Calculated properties

At the DFT (r2SCAN) level, the (100) surface of ScPtCu (I4mm) (6.7 Å film) shows a surface energy of 1.77 J/m².
At the r2SCAN+rVV10 level, the monoclinic CsLiPbSe₂ (001) surface (No. 12) (thickness t = 9.8 Å) shows a surface energy of 0.19 J/m².